DD-r2SCAN gives C on O's site in monoclinic HfO2 (P21/c) (on the O site with 3 Hf neighbours at a mean 2.08 Å, net spin 1 μB at charge +3 and 0 μB at charge +2) (remark: it has rearranged away from the named sites; one charge is never the lowest (negative U); the spin is unsure; such barriers missed their lab check, and real ones can be far lower) a classical barrier to electron trapping by the defect in charge state +3, from configuration-coordinate curves of 1.10 eV and an Eb (Marcus), electron capture, q = +3 of 0.74 eV.